Formula; Case; Theory; Remark; Net spin on the atom (in its Voronoi cell) [electrons]
diamond cubic Si; substitutional S paired with substitutional C, charge +1, spin 1/2, about C3v symmetry, nucleus: Si with 4 Si at 2.36 Å, 7.19 Å from the atom with the most spin, mean of 3 alike; r2SCAN on HSE06 geometries; sensitive to the k-mesh; 0.006